First-principles data

Hg4Te3Se [P-43m, no. 215]; PET-OMat-S (machine-learned potential); volume: 35.4 Å³/atom
Zn3Co6Si2Ge [Cmmm, no. 65], under biaxial strain of -1% in the (001) plane; HSE12; volume: 10.8 Å³/atom
SnRaF6 [R-3, no. 148], under an applied pressure of 12 GPa; GGA-PBEsol; volume: 12.8 Å³/atom
MgZnGeO4 [Imma]; r²SCAN+D3(BJ)-ATM; volume: 10.1 Å³/atom
TiIrCoAl [F-43m], at 8 GPa; GGA-PBEsol; volume: 12.7 Å³/atom
Ag3PtTa2 [R-3m, no. 166]; GGA-PBEsol; volume: 16.8 Å³/atom
Sn2HfS6 [R-3, no. 148], under an applied pressure of 0.5 GPa; r²SCAN+rVV10; volume: 22.6 Å³/atom
Al2V6C [Immm, no. 71]; vdW-DF3-opt1; volume: 12.7 Å³/atom